[mBEEF] Ti-Al compound Ti4Al5 (I4/mmm, #139), Ti_{Al}^× defect (next to 8 Al and 4 Ti), simulation box of 27 atoms: DOS within ~0.4 eV of E_F = 0.791 states/eV per atom
[r2SCAN+rVV10] Pt6Pd4Si5 (C2), Ir substituting for Pt (site 5 of 6), 1 in 12: DOS within ~0.4 eV of E_F = 0.358 states/eV per atom
[HSE06+D3(BJ)] MoReS3Se (Pmm2), Bi substituting for Re (next to 4 S and 2 Se), 1 in 4: DOS within ~0.4 eV of E_F = 0.216 states/eV per atom
[SCAN+rVV10] Fe-Co-Pt compound Fe9Co2Pt (P4/mmm, #123), V_{Co}^× defect, simulation box of 24 atoms: DOS within ~0.4 eV of E_F = 0.556 states/eV per atom, degree of spin polarisation around E_F = -49.51 %, total magnetization of the cell = 56.29 μ_B, maximum site-projected spin moment = 2.979 μ_B
[r2SCAN+rVV10] ZrZnInAl (Pmmm), Pb substituting for In, 1 in 8: DOS within ~0.4 eV of E_F = 0.264 states/eV per atom
[MS-PBEl] SrScSb (strontium scandium antimonide) (I4/mmm, #139), Sb_{Sc}^× defect, simulation box of 30 atoms: DOS within ~0.4 eV of E_F = 0.759 states/eV per atom
[optB86b-vdW+U] GdCoC (gadolinium cobalt carbide) (P42/mmc, #131), Y_{Gd} defect, with 25% yttrium: DOS within ~0.4 eV of E_F = 0.717 states/eV per atom, degree of spin polarisation around E_F = 17.48 %, total magnetization of the cell = 20.43 μ_B, maximum site-projected spin moment = 6.890 μ_B
[DFT-r2SCAN] LaPd (Pnma), Zr substituting for La, 12.5% Zr: DOS within ~0.4 eV of E_F = 0.728 states/eV per atom